Simulation summary

* amorphous SiO2 with 4.1 Si-CH3 per nm², C atom (in a molecule with no bond to the surface; bonded to 3 H and S) of intact adsorbed MeSO3H, coverage 0.69 per nm²: r2SCAN on r2SCAN+rVV10 geometries (remark: one small patch, and a learned potential made the glass) ground-state QTAIM charge of C -0.20 e, q_Bader(C) with the core hole (hole charge included) -1.25 e, increase in the adsorbate's Bader electron population with the core hole (an overestimate of the charge transfer) 0.08